tin incorporated on the molybdenum sublattice at the [1-10]-axis (112) symmetric tilt grain boundary of C11b-phase MoSi2, 1.22 solute atoms per nm²; r²SCAN (remark: not checked against measurements); segregation energy from the same sort of site in bulk MoSi2 (negative if bound) (most stable site): -2.94 eV